When the reaction O-H* + Ru(dmbd)(CO)3 → O-Ru(CO)3(dmbd·H)* (Ru(dmbd)(CO)3 = tricarbonyl(2,3-dimethylbutadiene)ruthenium) at a full inhibitor layer of trimethoxy(propyl)silane (bound by Si(nPr)(OMe)3 + H* → SiC5H13O2* + CH4O; 2.8 per nm²), less one molecule per cell, on amorphous SiO2 with 4.1 OH per nm² (1.45 nm² cell, gas at 10 Pa) is calculated with transition-state theory on r²SCAN+rVV10 (remark: not checked against measurements; an unconfirmed saddle; one patch of a glass that a learned potential made; the slab has a lower form; with estimated vibrations), the log10 of the prefactor of the reaction from the adsorbed state in s⁻¹ (250 °C) is 11.1 and the log10 of the rate constant of the reaction from the adsorbed state in s⁻¹ (250 °C) is -8.4.
When the reaction HfCp(NMe2)3 → Hf(NMe2)3* + C5H5* (HfCp(NMe2)3 = (cyclopentadienyl)tris(dimethylamido)hafnium) on Ru(0001), with a full layer of H in fcc hollows (1.01 nm² cell, gas at 10 Pa) is calculated with transition-state theory on r²SCAN+rVV10 (remark: this method missed its lab check on sticking probabilities; a lower, reacted state exists; another reaction may be faster; crowded by its periodic images; with estimated vibrations), the log10 of the prefactor of the reaction from the adsorbed state in s⁻¹ (250 °C) is 13.3 and the log10 of the rate constant of the reaction from the adsorbed state in s⁻¹ (250 °C) is -4.5.
We ran transition-state theory on r²SCAN+rVV10 on the reaction [C6H6N]* + Ru(tmm)(CO)3 → [C6H6N]Ru(tmm)(CO)2* + CO (Ru(tmm)(CO)3 = tricarbonyl(trimethylenemethane)ruthenium) at a full inhibitor layer of aniline (bound by aniline → C6H6N* + ½ H2; 4.5 per nm²) on pristine TiN(100) (lateral cell area 1.78 nm², under 10 Pa of gas) (remark: not checked against measurements; from a constrained structure, not a true saddle; its electronic state is in doubt; with estimated vibrations) and found that its log10 of the prefactor of the reaction from the adsorbed state in s⁻¹ (250 °C) is 11.3 and its log10 of the rate constant of the reaction from the adsorbed state in s⁻¹ (250 °C) is -43.1.
When the reaction Mo(MeCp)(CO)2(NO) → Mo(MeCp)(CO)(NO)* + CO* (Mo(MeCp)(CO)2(NO) = dicarbonyl(methylcyclopentadienyl)(nitrosyl)molybdenum) on clean (110) facet of W (lateral cell area 1.13 nm², under 10 Pa of gas) is calculated with transition-state theory on r²SCAN+rVV10 (remark: this method missed its lab check on sticking probabilities; the adsorbed molecule has a nearly broken bond; with estimated vibrations), the log10 of the prefactor of the reaction from the adsorbed state in s⁻¹ (250 °C) is 12.7 and the log10 of the rate constant of the reaction from the adsorbed state in s⁻¹ (250 °C) is 7.8.
We ran transition-state theory on r²SCAN+rVV10 on the reaction [C2H3O2]* + MoOF4 → F* + [C2H3O2]MoOF3* at a full inhibitor layer of acetic acid (bound by AcOH + OH* → C2H3O2* + H2O; 5.4 per nm²), less one molecule per cell, on OH-terminated amorphous Al2O3 (7.2 OH nm⁻²) (lateral cell area 1.11 nm², under 10 Pa of gas) (remark: not checked against measurements; an unconfirmed saddle; one patch of a glass that a learned potential made; the reference layer relaxed to a lower form; the slab has a lower form; with estimated vibrations) and found that its log10 of the prefactor of the reaction from the adsorbed state in s⁻¹ (400 °C) is 13.2 and its log10 of the rate constant of the reaction from the adsorbed state in s⁻¹ (400 °C) is 6.9.
We ran transition-state theory on r²SCAN+rVV10 on the reaction MoCl5 → MoCl5* (between the inhibitors) at a full inhibitor layer of butanethiol (bound by BuSH → C4H9S* + ½ H2; 5.9 per nm²), less one molecule per cell, on clean (110) facet of Mo (lateral cell area 1.54 nm², under 10 Pa of gas) (remark: not checked against measurements; from a constrained structure, not a true saddle; the adsorbed precursor is ionized, so this holds only at about one per cell; the inhibitors move aside, over an unknown barrier; the top may be a constrained point on the way into the layer; with estimated vibrations) and found that its log10 of the prefactor of the reaction from the adsorbed state in s⁻¹ (400 °C) is 12.2 and its log10 of the rate constant of the reaction from the adsorbed state in s⁻¹ (400 °C) is 7.4.
We ran transition-state theory on r²SCAN+rVV10 on the reaction N-H* + Ru(tmm)(CO)3 → N-Ru(CO)3(tmm·H)* (Ru(tmm)(CO)3 = tricarbonyl(trimethylenemethane)ruthenium) at a full inhibitor layer of 2,2,6,6-tetramethyl-3,5-heptanedione (enol) (bound by Hthd + NH2* → C11H19O2* + NH3; 1.7 per nm²) on amorphous Si3N4 with 4.3 NH2 and 4.3 NH per nm² (1.16 nm² cell, gas at 10 Pa) (remark: not checked against measurements; from a constrained structure, not a true saddle; its edge-sharing tetrahedra may be unusually reactive; one patch of a glass that a learned potential made; the slab has a lower form; with estimated vibrations) and found that its log10 of the prefactor of the reaction from the adsorbed state in s⁻¹ (250 °C) is 13.2 and its log10 of the rate constant of the reaction from the adsorbed state in s⁻¹ (250 °C) is -28.4.
We ran transition-state theory on r²SCAN+rVV10 on the reaction [C4H10N]* + Ru(EtCp)2 → EtCp* + [C4H10N]Ru(EtCp) (Ru(EtCp)2 = bis(ethylcyclopentadienyl)ruthenium) at a full inhibitor layer of butylamine (bound by BuNH2 → C4H10N* + ½ H2; 6.1 per nm²), less one molecule per cell, on clean (111) facet of Cu (lateral cell area 1.48 nm², under 10 Pa of gas) (remark: not checked against measurements; a higher saddle may lie on the way; an inhibitor lifts off the surface, over an unknown barrier; from a constrained structure, not a true saddle; includes a rearrangement of the surface; the reference layer relaxed to a lower form; the top may be a constrained point on the way into the layer; with estimated vibrations) and found that its log10 of the prefactor of the reaction from the adsorbed state in s⁻¹ (250 °C) is 13.9 and its log10 of the rate constant of the reaction from the adsorbed state in s⁻¹ (250 °C) is -11.1.